Relaxed structures from a DFT study of interstitial O near the interface of amorphous ZrO2 on amorphous Al2O3

They can include metastable forms and reference structures, such as a clean host or a free molecule. Learned potentials proposed many of the starting structures, and made any amorphous part.

A periodic cell (Al52O159Zr40, charge +1, net moment 1 μB), relaxed in HSE06:
251
Lattice="11 0 0 0 11 0 0 0 23.5601" pbc="T T T"
O 0.717 4.515 0.104
Zr 10.987 6.525 0.201
Zr 1.154 9.489 0.23
Zr 4.637 2.233 0.428
O 2.345 0.148 0.48
O 9.62 3.051 0.518
O 3.865 5.383 0.506
O 6.883 7.181 0.499
Zr 8.105 1.768 0.758
Zr 7.866 8.857 1.042
O 9.724 8.01 1.052
Zr 4.396 10.018 1.058
O 8.491 10.894 1.341
O 1.261 7.711 1.379
O 4.273 7.753 1.473
O 0.882 1.916 1.618
O 7.439 4.965 1.562
O 6.187 9.789 1.795
Zr 5.421 5.74 1.903
O 4.278 1.024 1.986
O 5.004 3.622 2.032
Zr 10.993 3.748 2.146
O 10.191 5.636 2.053
O 0.548 10.03 2.148
O 6.91 1.597 2.471
Zr 2.031 0.601 2.745
O 3.156 9.806 2.709
Zr 10.66 8.316 2.856
O 1.668 4.262 3.005
O 8.45 9.019 3.09
Zr 8.386 5.349 3.328
O 6.719 6.689 3.344
Zr 3.042 7.869 3.325
O 3.971 6.071 3.394
Zr 7.416 10.821 3.391
Zr 5.211 2.298 3.583
O 9.556 3.576 3.62
O 1.218 7.186 3.833
O 3.297 1.573 4.118
O 9.064 0.699 4.214
O 7.041 3.933 4.191
O 9.478 7.005 4.241
O 1 0.715 4.473
Zr 2.787 4.746 4.516
O 6.11 9.604 4.463
O 4.53 3.8 4.746
Zr 7.537 7.972 4.835
O 10.968 9.099 4.762
O 6.556 1.431 5.031
Zr 8.399 2.502 5.031
O 3.512 8.267 5.256
O 1.784 3.331 5.645
Zr 0.148 7.167 5.633
Zr 10.398 10.832 5.559
O 7.648 6.031 5.673
O 8.599 9.551 5.731
O 1.765 5.88 5.924
Zr 2.358 1.368 5.977
Zr 6.006 4.713 5.952
Zr 4.889 9.484 6.163
O 10.07 1.932 6.289
O 4.215 0.445 6.356
O 10.339 5.464 6.469
O 4.329 5.828 6.452
O 6.527 8.313 6.605
O 7.873 3.579 6.673
O 1.319 10.859 6.812
O 5.098 3.253 7.21
Zr 0.817 4.159 7.224
O 1.014 8.099 7.185
Zr 2.98 6.953 7.318
O 7.826 0.807 7.642
Zr 5.807 1.366 7.573
Zr 8.572 5.395 7.558
O 9.976 10.447 7.63
Zr 7.92 9.532 7.657
O 1.683 2.344 7.932
O 6.528 5.371 7.933
O 3.843 8.752 7.875
O 8.947 7.562 7.958
O 5.903 10.289 7.984
Zr 9.591 1.61 8.255
O 10.123 3.774 8.425
O 1.85 5.413 8.414
Zr 0.782 9.797 8.447
O 4.154 0.977 9.019
Zr 5.292 4.275 9
O 2.116 7.836 9.237
O 6.275 2.449 9.291
O 0.069 0.771 9.534
Zr 4.364 9.972 9.546
O 8.597 5.581 9.6
O 4.216 6.094 9.579
O 3.447 3.524 9.665
O 8.423 9.509 9.663
Zr 2.245 1.671 9.784
O 2.245 10.496 9.765
Zr 9.378 7.531 10.011
O 9.015 2.211 10.114
O 0.007 8.805 10.134
O 5.846 8.522 10.228
O 1.838 7.224 10.329
Zr 2.441 5.087 10.363
O 1.005 3.708 10.645
Zr 9.625 4.127 10.624
O 5.714 10.941 10.88
Zr 5.493 1.923 11.083
O 5.614 4.105 11.088
O 10.515 6.089 11.149
Zr 4.71 7.213 11.197
O 3.534 8.886 11.291
Zr 7.294 9.74 11.293
Zr 10.174 0.938 11.458
O 3.593 1.683 11.497
O 8.406 7.938 11.684
Zr 1.433 9.028 11.72
O 1.236 1.424 11.817
O 8.206 0.451 11.972
O 3.194 5.996 12.116
O 10.213 2.815 12.236
O 8.287 4.46 12.177
Al 6.581 4.764 12.335
O 6.266 6.526 12.29
Al 0.913 3.218 12.385
O 10.885 10.15 12.368
O 6.388 2.161 12.912
Al 10.757 6.279 12.89
Al 2.68 1.246 12.966
O 1.094 7.5 13.037
O 0.694 4.817 13.247
Al 7.577 7.393 13.206
O 6.923 9.13 13.236
O 2.084 10.447 13.406
Al 8.071 1.415 13.534
O 2.216 2.933 13.574
O 9.108 6.349 13.736
O 4.19 0.659 13.843
Al 2.745 6.598 13.79
O 9.796 0.824 13.86
O 6.637 4.627 14.092
O 3.567 8.202 14.1
Al 0.261 10.736 14.101
Al 8.422 4.603 14.193
Al 5.566 1.575 14.389
O 8.63 2.869 14.471
Al 3.561 10.025 14.459
O 4.379 5.88 14.601
O 6.98 0.527 14.716
Al 1.501 4.11 14.869
O 6.764 7.316 14.943
Al 6.818 9.762 14.882
O 0.842 1.224 15.077
Al 10.197 2.162 15.106
Al 4.903 7.547 15.176
Al 5.385 4.641 15.311
O 1.954 5.855 15.259
O 10.773 9.675 15.419
O 10.802 3.867 15.509
O 5.147 9.515 15.452
O 5.176 2.847 15.562
O 8.191 9.206 15.844
O 8.418 5.237 16
O 3.012 10.791 15.97
Al 8.185 7.333 16.11
Al 2.157 1.345 16.243
O 2.347 3.197 16.187
O 9.956 7.114 16.406
O 9.609 1.238 16.499
Al 10.214 5.215 16.645
Al 9.297 10.438 16.56
Al 0.03 8.484 16.706
O 4.304 7.352 16.829
Al 2.227 6.27 17.003
O 5.82 4.906 17.059
Al 4.306 10.318 17.192
Al 5.465 2.424 17.326
O 1.604 7.945 17.349
O 5.253 0.75 17.438
O 7.21 2.868 17.541
Al 7.603 4.68 17.52
O 0.679 5.545 17.573
Al 8.475 1.675 17.741
O 7.337 7.153 17.681
O 10.324 9.719 17.833
O 7.981 10.998 17.794
O 2.421 1.546 17.947
Al 2.493 3.391 17.975
Al 5.592 7.621 17.983
O 9.547 4.379 18.124
O 3.144 5.189 18.074
O 5.508 9.347 18.186
O 2.947 10.079 18.418
O 4.347 3.168 18.56
Al 4.845 4.979 18.618
Al 2.094 8.67 18.895
Al 6.858 10.24 18.876
O 1.123 3.569 19.141
O 9.117 2.037 19.308
Al 0.101 5.071 19.252
O 7.582 5.122 19.266
O 5.277 6.58 19.337
Al 8.004 6.959 19.445
Al 10.651 10.383 19.442
Al 2.626 0.521 19.457
O 9.732 6.834 19.672
O 7.65 8.848 19.656
O 0.806 0.64 19.759
Al 8.776 3.819 19.766
O 0.639 8.984 19.861
O 2.999 7.92 20.185
O 6.65 0.42 20.253
O 1.076 6.225 20.268
Al 0.929 2.326 20.383
O 5.281 4.419 20.414
O 2.687 2.019 20.471
Al 3.91 3.228 20.598
Al 10.971 7.558 20.643
O 9.39 10.753 20.58
Al 8.223 1.254 20.683
O 10.214 4.197 20.742
O 3.69 10.655 20.773
O 7.768 3 20.996
Al 2.659 6.322 21.048
Al 5.737 6.055 21.107
O 7.253 6.978 21.149
Al 3.945 8.908 21.341
Al 5.235 0.292 21.44
O 2.943 4.552 21.376
Al 7.209 8.712 21.353
O 5.003 2.221 21.601
O 5.63 9.382 21.634
Al 6.337 3.438 21.808
O 4.363 6.95 21.884
O 0.427 2.408 22.101
Al 9.449 10.601 22.339
O 0.049 8.079 22.35
O 8.413 1.008 22.456
O 6.397 5.048 22.505
Al 10.321 3.845 22.556
O 8.303 9.278 22.605
O 2.019 6.416 22.778
O 9.37 5.482 22.927
O 3.16 8.897 23.04
O 0.024 10.928 23.006
Al 2.499 4.565 23.148
O 5.093 0.336 23.231
O 2.775 2.794 23.447
Al 1.292 1.551 23.453
O 6.551 2.705 23.475
Al 7.701 5.705 23.484
Al 3.537 7.095 23.52

A periodic cell (Al52O159Zr40, charge +1, net moment 1 μB), relaxed in HSE06:
251
Lattice="11 0 0 0 11 0 0 0 23.5601" pbc="T T T"
O 0.722 4.513 0.119
Zr 0.006 6.526 0.203
Zr 1.138 9.485 0.27
Zr 4.618 2.237 0.439
O 2.318 0.154 0.486
O 9.612 3.058 0.518
O 3.873 5.365 0.488
O 6.944 7.175 0.497
Zr 8.093 1.797 0.784
O 9.799 8.071 1.035
Zr 7.901 8.835 1.018
Zr 4.397 10.012 1.03
O 1.308 7.683 1.426
O 4.296 7.731 1.442
O 8.47 10.913 1.366
O 0.871 1.928 1.637
O 7.427 4.934 1.564
O 6.199 9.753 1.756
Zr 5.387 5.718 1.925
O 4.298 1.019 1.993
O 4.983 3.617 2.048
O 10.178 5.669 2.064
Zr 10.99 3.768 2.178
O 0.532 9.996 2.197
O 6.925 1.624 2.568
O 3.128 9.803 2.62
Zr 1.993 0.584 2.757
Zr 10.648 8.258 2.901
O 1.617 4.305 3.078
O 8.464 8.979 3.09
Zr 2.98 7.853 3.224
Zr 8.348 5.33 3.329
O 6.712 6.678 3.339
Zr 7.397 10.774 3.316
O 3.931 6.063 3.372
Zr 5.143 2.308 3.617
O 9.509 3.553 3.612
O 1.198 7.118 3.893
O 3.238 1.564 4.115
O 7.003 3.966 4.222
O 8.929 0.654 4.327
O 9.463 6.957 4.291
O 0.933 0.708 4.481
O 6.133 9.662 4.479
Zr 2.725 4.848 4.606
O 4.452 3.832 4.747
O 10.961 9.068 4.811
Zr 7.485 7.954 4.869
Zr 8.321 2.508 5.067
O 3.513 8.373 5.061
O 6.386 1.587 5.217
Zr 10.342 10.812 5.585
O 1.734 3.356 5.652
Zr 0.076 7.129 5.679
O 7.526 6.043 5.753
O 8.609 9.418 5.814
Zr 2.281 1.381 5.983
Zr 5.926 4.676 6
O 1.687 5.884 6.089
Zr 4.793 9.449 6.124
O 4.116 0.399 6.315
O 10.011 1.98 6.299
O 4.242 5.845 6.423
O 10.204 5.444 6.485
O 6.424 8.313 6.589
O 7.762 3.568 6.716
O 1.215 10.889 6.837
O 4.911 3.239 7.238
Zr 0.705 4.146 7.231
O 1.402 8.234 7.325
Zr 5.731 1.362 7.451
O 7.736 0.823 7.605
Zr 8.44 5.388 7.625
Zr 3.038 6.803 7.628
O 10.999 7.976 7.612
O 9.86 10.545 7.633
Zr 7.823 9.503 7.688
O 1.628 2.367 7.934
O 3.828 8.657 7.926
O 6.397 5.291 8.032
O 5.828 10.306 7.966
O 8.626 7.524 8.057
Zr 9.469 1.622 8.257
O 10.028 3.743 8.439
O 1.62 5.452 8.496
Zr 0.628 9.933 8.521
O 3.989 0.949 8.915
Zr 5.111 4.169 9.057
O 6.153 2.384 9.274
O 0.018 0.761 9.533
O 4.056 6.119 9.466
Zr 4.327 9.98 9.514
O 8.635 5.569 9.66
O 8.511 9.558 9.674
Zr 2.279 1.752 9.777
O 3.226 3.674 9.793
O 2.2 10.404 9.846
Zr 9.41 7.509 9.98
O 1.999 7.489 10.13
O 8.967 2.191 10.156
O 5.909 8.491 10.155
O 0.085 8.721 10.169
Zr 2.108 5.322 10.461
O 0.85 3.732 10.649
Zr 9.647 4.071 10.636
O 5.735 10.912 10.801
O 5.625 4.081 11.092
O 10.685 6.076 11.096
Zr 4.751 7.177 11.098
Zr 5.637 1.872 11.156
O 3.671 8.875 11.311
Zr 7.312 9.708 11.261
Zr 10.184 0.897 11.485
O 3.717 1.671 11.464
O 8.448 7.904 11.648
Zr 1.556 9.014 11.631
O 1.31 1.455 11.755
O 8.189 0.443 11.982
O 3.217 6.079 12.091
O 8.318 4.447 12.198
O 10.225 2.752 12.292
Al 6.605 4.758 12.331
O 6.29 6.519 12.251
O 10.961 10.161 12.33
Al 0.926 3.19 12.377
Al 2.757 1.255 12.918
Al 10.811 6.297 12.866
O 6.465 2.191 12.977
O 1.142 7.506 13.029
O 0.758 4.822 13.199
Al 7.611 7.375 13.181
O 6.984 9.12 13.213
O 2.151 10.482 13.384
Al 8.116 1.399 13.563
O 2.25 2.921 13.556
O 9.157 6.344 13.706
O 4.266 0.668 13.819
Al 2.761 6.643 13.778
O 9.82 0.778 13.873
O 6.669 4.645 14.093
O 3.581 8.229 14.128
Al 0.324 10.717 14.08
Al 8.458 4.59 14.184
Al 5.619 1.573 14.428
Al 3.607 10.046 14.448
O 8.667 2.857 14.497
O 4.409 5.892 14.589
O 7.023 0.509 14.737
Al 1.546 4.119 14.844
O 6.801 7.33 14.927
Al 6.865 9.739 14.869
O 0.872 1.224 15.067
Al 10.241 2.154 15.101
O 1.984 5.864 15.244
Al 4.928 7.557 15.169
Al 5.411 4.653 15.308
O 5.192 9.519 15.446
O 10.828 9.675 15.413
O 10.841 3.88 15.476
O 5.208 2.853 15.578
O 8.237 9.206 15.842
O 8.45 5.242 15.99
O 3.071 10.826 15.956
Al 8.219 7.337 16.103
Al 2.188 1.362 16.226
O 2.379 3.211 16.174
O 9.988 7.114 16.398
O 9.659 1.248 16.51
Al 10.247 5.217 16.628
Al 9.336 10.449 16.552
Al 0.06 8.485 16.698
O 4.332 7.352 16.823
Al 2.258 6.276 16.99
O 5.848 4.914 17.058
Al 4.336 10.332 17.19
Al 5.498 2.433 17.341
O 1.63 7.945 17.349
O 5.297 0.755 17.466
O 7.243 2.878 17.545
Al 7.634 4.692 17.516
O 0.71 5.542 17.561
Al 8.512 1.687 17.742
O 7.363 7.16 17.674
O 8.017 0.01 17.79
O 10.351 9.72 17.828
O 2.441 1.558 17.935
Al 2.509 3.402 17.965
Al 5.617 7.628 17.976
O 9.574 4.391 18.119
O 3.168 5.195 18.069
O 5.527 9.352 18.182
O 2.963 10.09 18.403
O 4.368 3.175 18.563
Al 4.868 4.988 18.613
Al 2.113 8.68 18.89
Al 6.872 10.265 18.86
O 1.14 3.573 19.137
Al 0.122 5.075 19.24
O 9.132 2.054 19.318
O 7.606 5.133 19.264
O 5.299 6.589 19.331
Al 2.638 0.531 19.444
Al 8.023 6.976 19.44
Al 10.663 10.389 19.439
O 7.664 8.871 19.647
O 0.819 0.649 19.748
O 9.749 6.853 19.673
Al 8.793 3.833 19.771
O 0.659 8.996 19.864
O 3.015 7.927 20.181
O 6.666 0.429 20.256
O 1.095 6.232 20.254
Al 0.942 2.332 20.381
O 5.296 4.429 20.413
O 2.7 2.024 20.465
Al 3.926 3.233 20.583
Al 10.995 7.565 20.641
O 9.41 10.776 20.587
Al 8.235 1.271 20.693
O 10.233 4.211 20.744
O 3.702 10.662 20.761
O 7.786 3.017 21.012
Al 2.675 6.322 21.036
Al 5.758 6.063 21.099
O 7.265 6.997 21.138
Al 7.216 8.73 21.34
Al 3.948 8.921 21.339
Al 5.241 0.305 21.433
O 2.951 4.55 21.368
O 5.015 2.229 21.593
O 5.635 9.391 21.645
Al 6.342 3.444 21.812
O 4.375 6.947 21.875
O 0.426 2.406 22.1
Al 9.451 10.622 22.342
O 0.08 8.073 22.354
O 8.41 1.021 22.477
O 6.418 5.055 22.499
Al 10.327 3.847 22.559
O 8.315 9.289 22.596
O 2.026 6.408 22.771
O 9.387 5.487 22.938
O 3.154 8.897 23.037
O 0.012 10.928 23.043
Al 2.498 4.559 23.137
O 5.077 0.352 23.223
O 2.761 2.79 23.448
Al 1.275 1.554 23.466
O 6.538 2.71 23.493
Al 7.715 5.681 23.498
Al 3.55 7.084 23.501

A periodic cell (Al52O159Zr40), relaxed in HSE06:
251
Lattice="11 0 0 0 11 0 0 0 23.5601" pbc="T T T"
O 0.711 4.514 0.134
Zr 0.019 6.544 0.21
Zr 4.616 2.232 0.443
Zr 1.096 9.475 0.363
O 2.29 0.146 0.528
O 9.599 3.071 0.522
O 3.849 5.368 0.509
O 7.003 7.194 0.517
Zr 8.097 1.782 0.8
O 9.917 8.181 1.038
Zr 7.955 8.859 1.037
Zr 4.418 9.996 1.042
O 4.326 7.727 1.447
O 8.499 10.911 1.368
O 1.381 7.624 1.455
O 7.423 4.954 1.615
O 0.844 1.937 1.654
O 6.233 9.768 1.748
Zr 5.384 5.73 1.938
O 4.314 1.02 1.992
O 4.982 3.618 2.039
O 10.195 5.766 2.11
Zr 10.969 3.792 2.168
O 0.584 9.933 2.288
O 6.929 1.607 2.562
O 3.172 9.806 2.633
Zr 2.007 0.581 2.759
Zr 10.638 8.12 2.987
O 1.603 4.299 3.055
O 8.459 8.951 3.097
Zr 2.97 7.86 3.237
Zr 8.311 5.341 3.425
O 3.926 6.074 3.377
O 6.67 6.683 3.385
Zr 7.389 10.759 3.366
Zr 5.158 2.323 3.614
O 9.49 3.574 3.6
O 1.227 7.068 3.973
O 3.254 1.563 4.105
O 9 0.67 4.213
O 6.954 3.916 4.218
O 9.434 6.976 4.352
O 0.95 0.718 4.471
O 6.103 9.607 4.465
Zr 2.693 4.868 4.582
O 4.422 3.846 4.736
Zr 7.503 7.952 4.894
O 10.96 9.018 4.873
Zr 8.325 2.458 5.006
O 6.442 1.47 5.147
O 3.493 8.404 5.069
Zr 10.367 10.823 5.544
O 1.75 3.356 5.642
O 7.578 5.948 5.684
O 8.541 9.56 5.732
Zr 0.186 7.183 5.889
Zr 2.301 1.374 5.977
Zr 5.868 4.734 5.994
O 1.752 5.86 6.138
Zr 4.788 9.454 6.128
O 4.134 0.416 6.299
O 9.99 1.911 6.253
O 10.276 5.386 6.431
O 4.279 5.923 6.459
O 6.458 8.324 6.613
O 7.765 3.462 6.695
O 1.25 10.868 6.802
O 4.918 3.259 7.208
Zr 0.786 4.157 7.25
O 1.334 8.116 7.334
Zr 5.748 1.397 7.457
Zr 8.514 5.178 7.527
O 7.77 0.812 7.637
Zr 7.799 9.659 7.628
O 9.909 10.497 7.598
Zr 3.001 6.877 7.687
O 8.64 7.509 7.792
O 10.077 7.704 7.813
O 1.619 2.344 7.918
O 5.83 10.35 7.926
O 6.478 5.26 7.983
O 3.865 8.705 7.955
Zr 9.554 1.593 8.248
O 10.054 3.707 8.377
Zr 0.684 9.788 8.442
O 1.637 5.462 8.539
O 4.005 0.984 8.891
Zr 5.14 4.207 9.043
O 6.175 2.4 9.241
O 0.024 0.732 9.519
O 8.712 5.58 9.529
O 4.162 6.05 9.461
Zr 4.328 10.028 9.527
O 8.451 9.434 9.582
Zr 2.28 1.729 9.76
O 3.256 3.623 9.779
O 2.198 10.383 9.754
Zr 9.461 7.489 9.973
O 8.981 2.202 10.111
O 0.109 8.708 10.118
O 5.812 8.513 10.179
O 2.356 7.398 10.318
Zr 2.216 5.326 10.486
Zr 9.645 4.077 10.629
O 0.838 3.794 10.663
O 5.829 10.967 10.69
Zr 5.628 1.896 11.131
O 5.641 4.046 11.075
O 10.606 6.114 11.139
Zr 4.507 7.301 11.108
Zr 7.294 9.668 11.22
Zr 10.21 0.864 11.453
O 3.717 1.595 11.453
O 3.696 9.143 11.451
O 8.439 7.889 11.627
Zr 1.59 8.959 11.582
O 1.312 1.463 11.73
O 8.234 0.385 11.947
O 8.278 4.487 12.143
O 3.283 5.915 12.217
O 6.188 6.575 12.22
O 10.204 2.735 12.257
Al 6.556 4.844 12.286
O 10.979 10.139 12.307
Al 0.901 3.196 12.367
Al 2.746 1.236 12.914
O 6.477 2.126 12.95
Al 10.793 6.3 12.894
O 1.166 7.469 13.031
Al 7.554 7.376 13.142
O 0.684 4.795 13.242
O 6.966 9.128 13.19
O 2.129 10.491 13.411
Al 8.128 1.364 13.524
O 2.223 2.907 13.549
O 9.117 6.346 13.713
O 4.254 0.666 13.838
Al 2.771 6.597 13.815
O 9.826 0.762 13.869
O 6.641 4.643 14.049
Al 8.427 4.584 14.142
O 3.576 8.204 14.14
Al 0.326 10.695 14.066
Al 5.634 1.549 14.415
Al 3.594 10.035 14.439
O 8.667 2.851 14.451
O 7.04 0.489 14.731
O 4.399 5.882 14.673
Al 1.522 4.088 14.85
O 6.783 7.336 14.918
Al 6.862 9.718 14.855
O 0.857 1.208 15.087
Al 10.228 2.135 15.096
Al 4.92 7.552 15.191
Al 5.421 4.635 15.308
O 1.961 5.832 15.262
O 5.189 9.516 15.449
O 10.819 9.657 15.408
O 10.834 3.841 15.516
O 5.234 2.836 15.57
O 8.232 9.189 15.839
O 8.43 5.222 15.981
O 3.063 10.801 15.964
Al 8.212 7.316 16.082
Al 2.185 1.34 16.229
O 2.386 3.191 16.177
O 9.982 7.093 16.395
O 9.632 1.236 16.503
Al 9.327 10.435 16.541
Al 10.233 5.193 16.628
Al 0.051 8.471 16.695
O 4.329 7.375 16.852
Al 2.235 6.251 17
O 5.845 4.897 17.066
Al 4.341 10.314 17.183
Al 5.493 2.425 17.338
O 1.619 7.926 17.354
O 5.282 0.75 17.467
Al 7.629 4.68 17.518
O 7.237 2.865 17.555
O 0.692 5.523 17.572
Al 8.503 1.672 17.748
O 7.364 7.15 17.672
O 10.347 9.713 17.823
O 8.015 10.995 17.801
O 2.437 1.544 17.941
Al 2.503 3.386 17.971
Al 5.622 7.627 17.992
O 9.556 4.378 18.122
O 3.16 5.183 18.078
O 5.535 9.351 18.195
O 2.967 10.073 18.409
O 4.368 3.169 18.574
Al 4.866 4.984 18.62
Al 2.116 8.663 18.891
Al 6.88 10.251 18.877
O 1.131 3.557 19.148
Al 0.111 5.064 19.248
O 9.125 2.047 19.324
O 7.595 5.124 19.267
O 5.297 6.582 19.343
Al 2.643 0.515 19.446
Al 8.019 6.962 19.444
Al 10.664 10.377 19.436
O 9.747 6.835 19.674
O 7.668 8.857 19.662
O 0.823 0.633 19.758
Al 8.781 3.825 19.774
O 0.655 8.98 19.855
O 3.01 7.919 20.196
O 6.667 0.418 20.268
O 1.097 6.218 20.251
Al 0.949 2.314 20.392
O 5.294 4.428 20.433
O 2.705 2.012 20.468
Al 3.928 3.225 20.591
Al 10.996 7.551 20.64
O 9.416 10.774 20.589
Al 8.233 1.265 20.702
O 10.215 4.217 20.753
O 3.701 10.65 20.769
O 7.777 3.011 21.017
Al 2.672 6.311 21.046
Al 5.751 6.061 21.123
O 7.26 6.984 21.142
Al 5.239 0.294 21.44
O 2.948 4.537 21.379
Al 7.216 8.715 21.358
Al 3.935 8.912 21.366
O 5.017 2.224 21.6
O 5.631 9.376 21.656
Al 6.343 3.443 21.831
O 4.363 6.939 21.899
O 0.42 2.405 22.107
O 0.074 8.053 22.347
Al 9.459 10.619 22.345
O 8.415 1.018 22.481
O 6.421 5.056 22.531
Al 10.32 3.853 22.565
O 8.329 9.285 22.593
O 2.012 6.394 22.768
O 9.392 5.492 22.968
O 3.139 8.892 23.062
O 0.007 10.928 23.071
O 5.061 0.344 23.223
Al 2.492 4.55 23.152
Al 1.25 1.542 23.487
O 6.542 2.699 23.502
O 2.75 2.778 23.461
Al 7.723 5.673 23.542
Al 3.516 7.087 23.53
